Hf3NiAl3Ge2 (#189) | r2SCAN | average Bader volume of Hf: 15.1 Å3 | average Bader volume of Ni: 24.0 Å3 | average Bader volume of Al: 9.3 Å3 | average Bader volume of Ge: 25.4 Å3
Cs3RbK2Cl6 (#12) | r2SCAN+rVV10 | per-atom electron population of the occupied Cs(5p) states: 6.0 | cesium 5p band centre (filled states only, valence band top at zero): -5.88 eV | per-atom electron population of the occupied Rb(4p) states: 6.0 | rubidium 4p band centre (filled states only, valence band top at zero): -8.11 eV | per-atom electron population of the occupied K(3p) states: 6.0 | potassium 3p band centre (filled states only, valence band top at zero): -10.87 eV
PdPBr3 (#12) | r2SCAN+rVV10 | energy separation ΔE to the next valence band: 0.64 eV
Tb3Ru4Al12 (P63/mmc) | r2SCAN | mean atoms-in-molecules (AIM) charge on Tb: 1.38 e | mean atoms-in-molecules (AIM) charge on Ru: -4.48 e | mean atoms-in-molecules (AIM) charge on Al: 1.15 e
Rb3Ce2MgSe6 (#12) | r2SCAN+rVV10 | formation energy from the elements: -1.8 eV per atom
Ni7Ir (#225) | r2SCAN | iridium site moment: 0.62 μB
Y2Mg2Zn15 (R-3m) | r2SCAN | mean atoms-in-molecules (AIM) charge on Y: 1.59 e | mean atoms-in-molecules (AIM) charge on Mg: 1.50 e | mean atoms-in-molecules (AIM) charge on Zn: -0.41 e
Ca2InGaSe5 (#36) | r2SCAN+rVV10 | electron effective mass along a: 0.18 m₀ | conduction-band effective mass along c: 0.56 m₀ | electron mass parallel to the b-axis: 1.4 m₀
TaNbV2O6 (#146) | HSE06 | maximum magnitude of the atomic-sphere moment μ(V): 2.05 μB | maximum magnitude of the atomic-sphere moment μ(Nb): 0.79 μB
Cu2MgSi4O12 (#2) | HSE06 | theoretical min. direct gap: 2.76 eV | theoretical band gap in the presence of spin-orbit coupling: 2.62 eV
KNa2MgH5 (Immm) | r2SCAN | cell volume per atom: 14 Å^3/atom
Mg3In4 (#65) | r2SCAN | mean atoms-in-molecules (AIM) charge on Mg: 1.44 e | mean atoms-in-molecules (AIM) charge on In: -1.08 e